DFT results

Within r²SCAN+rVV10, P6422 TaSi2(0001) on P21/c As2Se3(010) is found to have a shortest film–substrate distance of 2.33 Å and an interfacial dipole of -0.376 eV.
Within r²SCAN+rVV10 with HSE06 band edges, tetragonal NaMgAs(001)/trigonal Te(10$\bar{1}$0) is found to have a barrier height for holes going from NaMgAs to Te of -0.298 eV and a barrier height for electrons going from Te to NaMgAs of 1.05 eV.
Fm-3m Au(111) on Fm-3m KH(100) was studied in r²SCAN+rVV10 with HSE06 band edges (remark: this method failed a lab check: a barrier's change between two metals on one substrate), where its Φ$_{Bn}$ equals 2.54 eV and its Φ$_{Bp}$ equals 1.96 eV.
Within r²SCAN+rVV10, monolayer BiOBr on Bi(0001) is found to have a rigid work of separation of 0.272 J/m², an equilibrium interlayer distance d$_{eq}$ of 3.10 Å, a contact work function of 4.06 eV and a VL shift on addition of the two-dimensional layer of 0.435 eV.
Within r²SCAN+rVV10, tetragonal V$_{3}$B$_{2}$(100) on tetragonal CuBSe$_{2}$(110) is found to have a shortest film–substrate distance of 1.68 Å and an interfacial dipole of -1.26 eV.
Within r²SCAN+rVV10, beta-K2SO4-type Cs$_{2}$SeO$_{4}$ (Pnma) is found to have an enthalpy of formation of -1.62 eV per atom. Experiment gives it a formation enthalpy of -272.34 kcal/mol (298 K).
Within r²SCAN+rVV10 with HSE06 band edges, I41/amd TaBO4(100) on F-43m AlAs(110) is found to have a barrier height for holes going from TaBO$_{4}$ to AlAs of -3.38 eV and a barrier height for electrons going from AlAs to TaBO$_{4}$ of -0.0702 eV.
hexagonal NbB$_{2}$(10$\bar{1}$1) on monoclinic NbSb$_{2}$(20$\bar{1}$) was studied in r²SCAN+rVV10, where its ideal work of separation equals 1.68 J/m², its shortest film–substrate distance equals 2.25 Å and its contact potential V$_{c}$ equals -0.401 eV.
Within r²SCAN+rVV10 with HSE06 band edges, P63/mmc WSe2(0001) on Fd-3m Ge(100) is found to have a barrier height for holes going from WSe$_{2}$ to Ge of -0.955 eV and a barrier height for electrons going from Ge to WSe$_{2}$ of -0.210 eV.
scheelite-type CaMoO$_{4}$(001) covered by Os(0001) was studied in r²SCAN+rVV10 with HSE06 band edges, where its Φ$_{Bn}$ equals 0.974 eV.
tetragonal Ba$_{2}$SnO$_{4}$(001) on cubic AlAs(110) was studied in r²SCAN+rVV10, where its ideal work of separation equals 0.712 J/m², its shortest film–substrate distance equals 1.73 Å and its interfacial dipole equals -2.96 eV.
hexagonal WN(10$\bar{1}$0) on cubic TaN(100), fit 2 was studied in r²SCAN+rVV10, where its ideal work of separation equals 2.84 J/m², its shortest film–substrate distance equals 1.98 Å and its contact potential V$_{c}$ equals 1.98 eV.
a bilayer with SnSe on top of GeBi$_{2}$Te$_{4}$ was studied in r²SCAN+rVV10 with HSE06 band edges (remark: unreliable, as it has next to no gap; this method failed a lab check: barrier for holes), where its barrier height for holes going from GeBi$_{2}$Te$_{4}$ to SnSe equals -0.562 eV.
Within r²SCAN+rVV10, P42/nmc HfO2(100) on Pm-3m SrZrO3(110) is found to have an ideal work of separation of 2.19 J/m², a shortest film–substrate distance of 1.97 Å and an interfacial dipole of -0.577 eV.
Fd-3m C(110) on Pa-3 MgTe2(110), fit 2 was studied in r²SCAN+rVV10 with HSE06 band edges, where its barrier height for holes going from C to MgTe$_{2}$ equals -0.894 eV and its barrier height for electrons going from MgTe$_{2}$ to C equals 2.67 eV.
fcc Ag(110) on cation-ordered rock-salt Li$_{3}$NbO$_{4}$(100), fit 3 was studied in r²SCAN+rVV10 (remark: this method failed a lab check: work of separation), where its ideal work of separation equals 0.554 J/m².
Within r²SCAN+rVV10, fcc Au(100) on orthorhombic Sr$_{3}$Sn$_{2}$O$_{7}$(100) is found to have a shortest film–substrate distance of 2.49 Å and an interfacial dipole of 2.34 eV.
Within r²SCAN+rVV10 with HSE06 band edges, orthorhombic GeSe(100)/orthorhombic CuSbS$_{2}$(001) is found to have a barrier height for holes going from GeSe to CuSbS$_{2}$ of 0.735 eV and a barrier height for electrons going from CuSbS$_{2}$ to GeSe of 0.427 eV.
Within r2SCAN meta-GGA, the Cu$_{3}$Tc/a-ZrO$_{2}$ interface (remark: a learned potential made the glass; this method failed a lab check: effective work function on HfO₂) is found to have an effective work function of 4.10 eV.
F-43m InAs(111)A on R-3c Al2O3(0001) was studied in r²SCAN+rVV10 with HSE06 band edges, where its barrier height for holes going from InAs to Al$_{2}$O$_{3}$ equals 4.16 eV and its barrier height for electrons going from Al$_{2}$O$_{3}$ to InAs equals -3.74 eV.
Within r²SCAN+rVV10 with HSE06 band edges, tetragonal PdSe(001)/cubic InP(100) is found to have a barrier height for holes going from PdSe to InP of -0.0433 eV and a barrier height for electrons going from InP to PdSe of -0.517 eV.
monoclinic La$_{2}$Si$_{2}$O$_{7}$(001)/orthorhombic LaAsTe(100) was studied in r²SCAN+rVV10 with HSE06 band edges, where its barrier height for holes going from La$_{2}$Si$_{2}$O$_{7}$ to LaAsTe equals -3.90 eV and its barrier height for electrons going from LaAsTe to La$_{2}$Si$_{2}$O$_{7}$ equals 2.59 eV.
η′-Cu$_{6}$Sn$_{5}$(100) on rhombohedral LaSb$_{5}$O$_{12}$(10$\bar{1}$4) was studied in r²SCAN+rVV10 (remark: this method failed a lab check: work of separation), where its ideal work of separation equals 1.33 J/m².
F-43m SiGe(110) on R-3m CuInO2(11-20), fit 2 was studied in r²SCAN+rVV10 with HSE06 band edges, where its barrier height for holes going from SiGe to CuInO$_{2}$ equals 1.36 eV and its barrier height for electrons going from CuInO$_{2}$ to SiGe equals 0.679 eV.